Compound  Functional  Remark  Theoretical Tauc optical gap [eV]  Refractive index n at λ = 633 nm
amorphous Ta0.63Ti0.37O2.31  r2SCAN with HSE06's shift  a learned potential made the glass  4.217  2.214